First-principles data

According to HSE06 with spin-orbit coupling where it matters, at 300 K, In2SeS2 [P-3m1] has a density-of-states mass of the electrons in HSE06 of 0.60 mₑ.

At the strained cells' levels (r²SCAN, without spin-orbit coupling) level, rhombohedral GeTe (temperature: 600, bands: hse06, carriers: electrons, doping: 19) shows an electrons' deformation potential of 2.5 eV.

According to DD-RSH-CAM with spin-orbit coupling, As3NaSi2 [Cc, No. 9] has a calculated excess of the least direct gap over the band gap by DD-RSH-CAM of 0.02 eV.

According to r²SCAN+rVV10, a BrCsK8(116) slab [I4/mmm, No. 139] has a work function of 2.14 eV.